Computed values

Task: estimate the DFT-HSE06 result for Yb2CuOsO6 (C2/m, No. 12).
Answer: computed minimum direct band gap 0.69 eV

Q: What does DFT-HSE06 give for CdScInCl6 (P312)?
A: The computed minimum direct band gap is 3.38 eV and the computed band gap in the presence of spin-orbit coupling is 3.37 eV.

Task: estimate the DFT-HSE06 result for TlTaSi3O9 (P-6c2).
Answer: computed minimum direct band gap 5.72 eV, computed band gap in the presence of spin-orbit coupling 5.54 eV and computed Eg^dir (with SOC) 5.56 eV

Q: What does DFT-HSE06 give for CsAsTeO6 (P312, No. 149)?
A: The computed minimum direct band gap is 5.08 eV, the computed band gap in the presence of spin-orbit coupling is 4.79 eV and the computed Eg^dir (with SOC) is 5.08 eV.

Q: What does DFT-HSE06 give for Na2Zr(OH)6 (P-3, No. 147)?
A: The computed minimum direct band gap is 6.91 eV and the computed band gap in the presence of spin-orbit coupling is 6.89 eV.

Task: estimate the DFT-HSE06 result for Tl2YPuO6 (Fm-3m, No. 225).
Answer: computed minimum direct band gap 1.72 eV

Q: What does r2SCAN+rVV10 give for RbK2AgO (P4/mmm, No. 123)?
A: The computed minimum direct band gap is 0.53 eV.

Q: What does DFT-HSE06 give for Sc7PBr12 (R-3, No. 148)?
A: The computed minimum direct band gap is 0.30 eV, the computed band gap in the presence of spin-orbit coupling is 0.30 eV and the computed Eg^dir (with SOC) is 0.30 eV.

Q: What does DFT-HSE06 give for K3LiPd2O6 (C2/m, No. 12)?
A: The computed minimum direct band gap is 3.09 eV and the computed band gap in the presence of spin-orbit coupling is 2.96 eV.

Q: What does DFT-HSE06 give for YAg2InO4 (P-3m1, No. 164)?
A: The computed minimum direct band gap is 2.96 eV and the computed band gap in the presence of spin-orbit coupling is 2.05 eV.

Q: What does DFT-HSE06 give for LaInOSe2 (Aem2, No. 39)?
A: The computed minimum direct band gap is 1.86 eV, the computed band gap in the presence of spin-orbit coupling is 1.70 eV and the computed Eg^dir (with SOC) is 1.71 eV.

Q: What does DFT-HSE06 give for Rb5NbS4F2 (Amm2)?
A: The computed minimum direct band gap is 3.62 eV and the computed band gap in the presence of spin-orbit coupling is 3.62 eV.

Task: estimate the DFT-HSE06 result for Na2LiGaP2 (Ibam, No. 72).
Answer: computed minimum direct band gap 1.93 eV and computed band gap in the presence of spin-orbit coupling 1.71 eV

Task: estimate the DFT-HSE06 result for Sr2(CN2)Br2 (C2/m).
Answer: computed minimum direct band gap 5.68 eV and computed band gap in the presence of spin-orbit coupling 5.19 eV

Task: estimate the r2SCAN+U result for Bi3MoO7 (C2, No. 5).
Answer: computed minimum direct band gap 1.65 eV and computed band gap in the presence of spin-orbit coupling 1.51 eV

Q: What does r2SCAN+rVV10 give for Li3OsBr8 (C222, No. 21)?
A: The computed minimum direct band gap is 0.29 eV and the computed band gap in the presence of spin-orbit coupling is 0.20 eV.

Q: What does DFT-HSE06 give for Li2B2O4(OH)4 (P2_1/c, No. 14)?
A: The computed minimum direct band gap is 6.09 eV and the computed band gap in the presence of spin-orbit coupling is 6.09 eV.

Q: What does DFT-HSE06 give for Cs2Zn3O4 (Ibam, No. 72)?
A: The computed minimum direct band gap is 3.72 eV and the computed band gap in the presence of spin-orbit coupling is 3.72 eV.

Q: What does DFT-r2SCAN give for Ca2CeHfN4 (P2/m, No. 10)?
A: The computed minimum direct band gap is 1.19 eV and the computed band gap in the presence of spin-orbit coupling is 1.10 eV.

Task: estimate the DFT-HSE06 result for Sr4PbSe5 (I4/m, No. 87).
Answer: computed minimum direct band gap 2.76 eV, computed band gap in the presence of spin-orbit coupling 2.27 eV and computed Eg^dir (with SOC) 2.27 eV

Q: What does DFT-HSE06 give for CrAsSe (P2_13, No. 198)?
A: The computed minimum direct band gap is 1.88 eV.

Task: estimate the DFT-HSE06 result for Mg2C3 (Pnnm, No. 58).
Answer: computed minimum direct band gap 3.52 eV and computed band gap in the presence of spin-orbit coupling 2.42 eV

Task: estimate the DFT-HSE06 result for Cu2HgGeTeS3 (Cm).
Answer: computed minimum direct band gap 0.85 eV, computed band gap in the presence of spin-orbit coupling 0.79 eV and computed Eg^dir (with SOC) 0.79 eV

Q: What does DFT-HSE06 give for SrCuPaS4 (P21/m)?
A: The computed minimum direct band gap is 1.37 eV, the computed band gap in the presence of spin-orbit coupling is 1.23 eV and the computed Eg^dir (with SOC) is 1.28 eV.

Q: What does DFT-HSE06 give for Sr3Th3UN8 (R-3m)?
A: The computed minimum direct band gap is 2.34 eV, the computed band gap in the presence of spin-orbit coupling is 1.96 eV and the computed Eg^dir (with SOC) is 1.96 eV.

Task: estimate the DFT-HSE06 result for ZnAlF5·2H2O (Imma, No. 74).
Answer: computed minimum direct band gap 7.82 eV and computed band gap in the presence of spin-orbit coupling 7.59 eV

Q: What does DFT-HSE06 give for K3Li2PdF9 (P-3m1, No. 164)?
A: The computed minimum direct band gap is 3.52 eV and the computed band gap in the presence of spin-orbit coupling is 3.44 eV.

Task: estimate the DFT-HSE06 result for ordered TiTe0.5Se0.5 (P2_1/c, No. 14).
Answer: computed minimum direct band gap 0.58 eV

Task: estimate the DFT-HSE06 result for Na4TcO5 (P-1, No. 2).
Answer: computed minimum direct band gap 1.88 eV

Q: What does DFT-HSE06 give for CsPaGeO5 (C2/c, No. 15)?
A: The computed minimum direct band gap is 5.04 eV, the computed band gap in the presence of spin-orbit coupling is 4.72 eV and the computed Eg^dir (with SOC) is 4.72 eV.

Q: What does DFT-HSE06 give for CaBe2As2 (P-3m1, No. 164)?
A: The computed minimum direct band gap is 2.09 eV, the computed band gap in the presence of spin-orbit coupling is 1.14 eV and the computed Eg^dir (with SOC) is 1.98 eV.

Q: What does DFT-HSE06 give for Li2CaPuO6 (R-3, No. 148)?
A: The computed minimum direct band gap is 2.45 eV, the computed band gap in the presence of spin-orbit coupling is 2.04 eV and the computed Eg^dir (with SOC) is 2.09 eV.